Hf2Zn [I4/mmm] was studied in derived from our DFT code (r2SCAN), and from the RPA on the lowest face (on RPBE's orbitals, with r2SCAN's relaxation), where its Rice–Thomson ratio μb/γ (b = atomic spacing, γ = RPA surface energy) equals 9.7.
Within derived from our DFT code (r2SCAN+rVV10), and from the RPA on the lowest face (on RPBE's orbitals, with r2SCAN+rVV10's relaxation), Dy₂NiSb₄ [No. 115] is found to have a Rice–Thomson ratio μb/γ (b = atomic spacing, γ = RPA surface energy) of 12.4.
Within derived from our DFT code (r2SCAN+rVV10), and from the RPA on the lowest face (on RPBE's orbitals, with r2SCAN+rVV10's relaxation), Zr₂CuSb₃ [No. 115] is found to have a Rice–Thomson ratio μb/γ (b = atomic spacing, γ = RPA surface energy) of 15.4.
Within derived from VASP (r2SCAN), and from the RPA on the lowest face (on RPBE's orbitals, with r2SCAN's relaxation), B2 LuCd is found to have a Rice–Thomson ratio μb/γ (b = atomic spacing, γ = RPA surface energy) of 8.17.
Within derived from our DFT code (r2SCAN), and from the RPA on the lowest face (on RPBE's orbitals, with r2SCAN's relaxation), CsCl-type PdIn is found to have a Rice–Thomson ratio μb/γ (b = atomic spacing, γ = RPA surface energy) of 7.67.
Within derived from our DFT code (r2SCAN), and from the RPA on the lowest face (on RPBE's orbitals, with r2SCAN's relaxation), half-Heusler ZrIrSb is found to have a Rice–Thomson ratio μb/γ (b = atomic spacing, γ = RPA surface energy) of 10.7.
HfNiAu [No. 107] was studied in derived from our DFT code (r2SCAN), and from the RPA on the lowest face (on RPBE's orbitals, with r2SCAN's relaxation), where its Rice–Thomson ratio μb/γ (b = atomic spacing, γ = RPA surface energy) equals 8.42.